Simulation summary

| Compound | Space group | Theory | Net moment [μB/atom] |
|---|---|---|---|
| Ca₃MnO₄ | Cmmm | r²SCAN+U | 0.00 |